clean (111) surface of iridium, Ru atom (bonded to H and 10 C) of intact adsorbed Ru(EtCp)2, adsorption density 0.98 nm⁻² | RPBE ΔSCF on r2SCAN+rVV10 geometries (remark: its lab check passed, but had no case like this; partly dissociated, with a bond stretched by over 18%; its calibration, in a metal, may not carry over; at best metastable, as a reacted form is lower; less sure for a transition metal in a compound) | Ru 3d5/2 core-electron binding energy (CEBE) from E_F on a scale anchored to one measured line 280.85 eV